Computed values

At the r2SCAN+U level, CaCe2NdAl3SiO12 (space group C2/c, #15) shows a ρ of 6.13 g/cm^3 and an energy above the convex hull of competing phases of 46 meV atom⁻¹. At the r²SCAN level, Li2WMoAl4 (space group P4/mmm, #123) shows a formation energy per atom of -0.03 eV atom⁻¹. At the r2SCAN+rVV10 level, K2Bi(BO3)(CO3) (space group R-3m, #166) (remark: or more) shows an effective hole mass mh* along the direction of largest mass of 50 m_e. According to r²SCAN, CoScCrO4 (space group Imma, #74) has a computed band gap Eg of 1.54 eV. According to r²SCAN, a neutral S vacancy defect (VS) in κ-Hf9W4S has a total magnetic moment change ΔM upon vacancy formation of 0.00 μB. At the r2SCAN+rVV10 level, Cs2Be17NiHf18Te18 (space group C2, #5) shows a formation energy per atom of -0.67 eV atom⁻¹. According to r²SCAN, RbNa2VO4 (space group I-42m, #121) has a formation energy per atom of -2.35 eV atom⁻¹. According to r²SCAN, Cs2Hf12N15 (space group C2/m, #12) has a formation energy per atom of -1.73 eV atom⁻¹. According to r2SCAN+rVV10, Na2HgSn2F12 (space group R-3, #148) has a ρ of 4.97 g/cm^3, an energy above the convex hull of competing phases of 3 meV atom⁻¹ and a cohesive energy (E_coh) of 3.88 eV atom⁻¹. At the r²SCAN level, Sc2ZrW2ReOs2 (space group R-3m) shows a net magnetization of 0.00 μ_B/atom. According to r²SCAN, Ho2MgTe4 (space group Fd-3m) (remark: 4f moments left out) has a net magnetization of 0.00 μ_B/atom. At the the study of adsorption in HSE06+D4 (starting from r2SCAN+rVV10's structures) level, a (100)-oriented rock-salt BaTe surface shows an adsorption energy of oxygen from HSE06 with the D4 dispersion correction of 1.50 eV, an adsorption energy of sulfur from HSE06 with the D4 dispersion correction of 0.17 eV and an oxygen adsorption energy minus sulfur adsorption energy using HSE06 with the D4 dispersion correction of 1.33 eV. At the r2SCAN+U level, Mg3Co2Mn2O8 (space group C2/m, #12) shows a volume of 10.2 Å3/atom. According to HSEsol, Mg7Cd7Zn13SnTe28 (space group C2) has a formation energy per atom of -0.64 eV atom⁻¹. According to PBEsol, Zr2CdN (space group P63/mmc, #194) has a formation energy per atom of -1.08 eV atom⁻¹. According to r2SCANh, K6LaIrTa6O21 (space group R-3, #148) has a formation energy per atom of -2.85 eV atom⁻¹.